With r2SCAN, we obtain for the (10-10) surface of Mg3SSe2 (space group P-3m1) (9.8 Å film) a CBM depth below vacuum of 3.44 eV.

With PBE, we obtain for a 2D slab of ordered BiCl₁.₅I₁.₅ (remark: doubtful) a CBM depth below vacuum of 4.01 eV.

Calculations on a 2D slab of S₂W with PBE yield a CBM depth below vacuum of 3.91 eV.

With HSE06@PBE, we obtain for the (11-20) surface of MgZnTe2 (space group R3m) (8.8 Å film) a CBM depth below vacuum of 3.12 eV.

Calculations on the (11-20) surface plane of AsBr₂Pb₂Rb (space group P-6m2) (8.6 Å film) with HSEsol yield a CBM depth below vacuum of 3.24 eV.

With PBE+D3(BJ), we obtain for a 2D slab of ordered InSe₀.₇₅S₀.₂₅ (space group Cm) (2 layers) (remark: doubtful) a CBM depth below vacuum of 4.51 eV.

Calculations on the (001) surface plane of LiNa₂Ni₃O₆ (space group P-1) (6.2 Å film) with PBEsol yield a CBM depth below vacuum of 3.35 eV.

With PBEsol, we obtain for the (100) surface of Sr2MgB2O6 (space group C2/m) (7.9 Å film) a CBM depth below vacuum of 1.06 eV.

Calculations on the (100) surface of BiSbSe3 (space group Pnma) (5.8 Å film) with PBEsol yield a CBM depth below vacuum of 4.48 eV.

Calculations on a 2D slab of hexagonal CdH₂O₂ (4 layers) with LDA yield a CBM depth below vacuum of 2.72 eV.

With PBEsol, we obtain for the (010) surface plane of GeSc₂Se₂Te₂ (space group Imm2) (8.6 Å film) a CBM depth below vacuum of 4.24 eV.

With PBE+D3, we obtain for a 2D slab of Cl₆Mg₂Zn (space group C2/m) (1 layer) a CBM depth below vacuum of 3.06 eV.